DFT results

Si(111), with one OH on each top Si atom, recoil ejection of H from the surface, kick along the outward normal to the H atom, which has 1 H-O bond to the surface and lies 0.01 Å below the highest atom, 1.15 nm² cell at 0 K / HSE06 on r2SCAN geometries (remark: the same calculation in r2SCAN missed its lab check on differences between elements' cohesive energies) / frozen-atom removal energy (to take neutral H far away with every atom frozen): 4.83 eV
α-cristobalite SiO2(101) slab bearing 4.9 fluorine atoms per square nanometer, recoil ejection of F from the surface, kick 25° from the outward normal at a random open azimuth to the F atom, which has 1 F-Si bond to the surface and is outermost, 1.63 nm² cell at 0 K / r2SCAN (remark: not checked against measurements) / frozen-atom removal energy (to take neutral F far away with every atom frozen): 7.06 eV
β-Si3N4(0001) with OH and NH coverages of 6.0 and 6.0 nm⁻², recoil ejection of OH from the surface, kick along the outward normal to the group OH as a whole, which has 1 O-Si bond to the surface and whose O is outermost, 1.50 nm² cell at 0 K / r2SCAN (remark: not checked against measurements) / frozen-atom removal energy (to take neutral OH far away with every atom frozen): 5.92 eV
Si0.5Ge0.5(100)-(2×1), with one H on each dimer atom, then modified (H replaced by F: 1.6 per nm²), recoil ejection of F from the surface, kick along the outward normal to the F atom, which has 1 F-Si bond to the surface and is outermost, 1.22 nm² cell at 0 K / r2SCAN (remark: not checked against measurements) / frozen-atom removal energy (to take neutral F far away with every atom frozen): 5.85 eV